Formula; Symmetry; Case; measured; Functional; Result
hexagonal Ge3 O8 Zn2; P6₃mc, #186; -; -; r2SCAN+U; "relative weight of four-phonon processes in the scattering of heat-conducting phonons at 300 K (r2SCAN+U Boltzmann transport) 4.4 %; enhancement of lattice thermal conductivity by isotopic purification at 300 K (r2SCAN+U) 1.8 %"
orthorhombic Al1 Fe1 O5 Ti1; Cmc2₁, #36; -; -; r2SCAN+U; "maximum local magnetic moment 3.90 μ_B; ferromagnetic stabilization energy relative to the lowest competing magnetic order -70 meV per magnetic atom"
ilmenite-type CdSnO₃; -; carriers: holes; -; PBEsol, with the gap widened to HSE06's; "high-frequency dielectric constant with the band gap corrected to the HSE06 value 4.2; static relative permittivity εr with the bandgap opened to match HSE06 12.2"
Ruddlesden-Popper Sr₂MnO₄; -; -; ordered moment 2.42 μB (K2NiF4 type, for Mn, along c, neutron diffraction); r2SCAN+U; "maximum local magnetic moment 2.55 μ_B; saturation magnetic polarisation Js 0.00 T; ferromagnetic stabilization energy relative to the lowest competing magnetic order -57 meV per magnetic atom"